Computed values

Calculations on Au on Zr's site in monoclinic ZrO2 (P21/c) (charge -2, spin 1/2, about C1 symmetry, nucleus: Zr with 7 O at 2.00 to 2.28 Å, 3.67 Å from the atom with the most spin) with r2SCAN on HSE06 geometries (remark: hardly checked against measurements for such a metal; the isotropic part lacks core polarization; in a test radical the isotropic part was over 25% off the all-electron value) yield a ⁹¹Zr anisotropic hyperfine coupling constant b (A∥ = a + 2b) of -0.96 MHz.